First-principles data

[DFT-PBEsol] BaNiSn in P213: bulk elastic modulus = 52 GPa
[PET-OMat-S (machine-learned potential)] Fe5Pt2PdNi2 in P4mm: bulk elastic modulus = 173 GPa
[PET-OMat-S (machine-learned potential)] NbCuAl in I4mm: bulk elastic modulus = 148 GPa
[DFT-PBEsol] AuInSn in C2/m: bulk elastic modulus = 63 GPa
[DFT-PBEsol] MnRuCoSi in F-43m: bulk elastic modulus = 256 GPa
[MACE-MPA-0 (machine-learned potential)] AlPtNi12Cu2 in I4/mmm: bulk elastic modulus = 187 GPa
[PET-OMat-S (machine-learned potential)] Cd2Zn4STeSe4 in Cm: bulk elastic modulus = 50 GPa
[DFT-PBEsol] Nb2PdPtGe2 in Pmc21: bulk elastic modulus = 207 GPa
[PET-MAD-S 1.6 (machine-learned potential)] Ra2SrCd6As6 in P-31m: bulk elastic modulus = 48 GPa
[PET-OMAD-S (machine-learned potential)] Pd5AuCu2 in I4/mmm: bulk elastic modulus = 178 GPa
[DFT-PBEsol] Zr3In2Al in P4/mmm: bulk elastic modulus = 106 GPa
[DFT-PBEsol] La3Au2Ag3 in P-62m: bulk elastic modulus = 73 GPa
[rVV10] Ga4TeSeS2 in Pm: bulk elastic modulus = 29 GPa
[DFT-r2SCAN] BaEu3H4Cl4 in I4mm: bulk elastic modulus = 42 GPa
[DFT-PBEsol] Fr6Rb2Cu5Ag3 in Fmmm: bulk elastic modulus = 11 GPa
[DFT-r2SCAN] Zn2Si2P3Sb in C2: bulk elastic modulus = 81 GPa